Computed values

Task: estimate the harmonic transition-state theory on rev-vdW-DF2 result for the reaction Ru(acac)3* → Ru(CH3C(O)CHC(CH2)O)(acac)2* + H* on Ru(0001) precovered with 1.3 acac per nm² (1.59 nm² cell, acac: acetylacetonate) (remark: this method missed its lab check on clean surfaces' barriers; may be too fast, as any rise to the separated fragments isn't counted).
Answer: log10 of the forward rate constant in s⁻¹ (200 °C) 12.5, log10 of the forward rate constant in s⁻¹ (300 °C) 12.6 and log10 of the forward rate constant in s⁻¹ (400 °C) 12.6